DFT results

## amorphous oxide with a metal composition of In:Ga:Zn = 5:1:3, O atom (of a hydroxyl; neighbours Ga at 1.89 Å (which has 4 O), In at 2.16 Å (6 O); H at 1.010 Å; 1.01 Å from the defect) at interstitial H (charge -1; as a hydroxyl; nearest metals Ga at 2.4 Å, Ga at 2.5 Å, In at 2.6 Å, Zn at 3.0 Å and In at 3.1 Å)
r2SCAN meta-GGA results
remark: such values missed their lab check; a learned potential made the glass; it may ionize in a larger cell; metals trap two of the electrons, and in HSE06 such forms are almost never as stable as charge +1; includes a lasting rearrangement of the glass; the sign means little, as η is near 1
¹⁷O C_Q: 5.00 MHz
EFG asymmetry parameter η: 0.82

## low-density amorphous InGaZnO$_4$ (4.75 g/cm³), O atom (neighbours Zn at 1.85 Å (which has 3 O), Ga at 1.89 Å (4 O), In at 2.12 Å (3 O); 2.71 Å from the defect) at an O vacancy holding one H (charge +1; as H on metal; the missing O was bonded to 2 In and 1 Zn; nearest metals In at 2.1 Å, Zn at 2.5 Å, In at 2.6 Å, Zn at 2.9 Å and Zn at 3.7 Å)
HSE06 on r2SCAN geometries results
remark: such values missed their lab check; a learned potential made the glass
¹⁷O C_Q: 4.85 MHz
EFG asymmetry parameter η: 0.84